First-principles data

Q: What does HSE06 hybrid DFT give for rhombohedral ScNb6Cl18 (R-3, No. 148)?
A: The calculated smallest direct band-gap energy Eg,dir is 0.73 eV.